ZnGa2Se4 in P-42m, same cell size and shape as ZnIn2Se4
functional: PBEsol+D3(BJ)
calculated energy gap: 0.6 eV
expt.: unstrained ZnGa2Se4 (phase not stated): band gap = 2.2 eV (298 K, approximate)

ZrS in P-62m
functional: r²SCAN
heat of formation: -1.6 eV/atom

ScAgS2 in P-3m1, on the lattice of ScAgSe2
functional: PBE0
calculated minimum direct band gap: 3.476 eV

CGe2Si5 in P3m1, applied [11-20]–[1-100] shear of +0.75%
functional: MACE-MPA-0 (machine-learned potential)
elastic strain energy: 0.123 meV atom⁻¹
shear stress: 0.281 GPa